{"compound": "hexagonal NiPtCo₆", "space_group": "P-6m2, no. 187", "system": "under uniaxial strain of +1.6% in the [0001] direction, other dimensions fixed", "method": "PBEsol", "density of electronic states g(E) within roughly 0.2 eV on either side of the Fermi level [states/eV per atom]": 0.708, "spin polarization ratio near the Fermi energy [%]": -54.72, "highest spin magnetic moment among all atomic sites [Bohr magnetons]": 1.698, "stress along the uniaxial loading direction (positive for tension) [GPa]": 6.829}